AM05 gives Ca₄MnFeN₄ in Cm, #8 (remark: not the ground state; doubtful: it includes the strain energy of another functional's geometry) an E_mix (ref. Ca₂FeN₂ and Ca₂MnN₂, both C2/m) of -0.712 meV atom⁻¹.